DFT results

Compound & System & Method & Remark & Rh-C bond length in the transition state (breaking bond) [Å] & Transition-state imaginary-mode wavenumber with immobile slab atoms, sign dropped [cm^-1] & net Bader charge of the adsorbate at the transition state [e] & ΔE$_{ZPE}$‡ for the forward reaction [eV] \\
\hline
reaction Rh(cod)(Cp)* → Rh(Cp)* + cod* on Rh(111) precovered with 5.1 H per nm² & 1.57 nm² cell, cod: 1,5-cyclooctadiene & rev-vdW-DF2 & DFT didn't follow the whole path & 2.24 & 196 & 0.32 & -0.16 \\